According to G0W0 from r²SCAN, before the exciton, Zn2SiO4 (Pbca) has a theoretical G0W0 band gap without excitonic effects of 5.62 eV.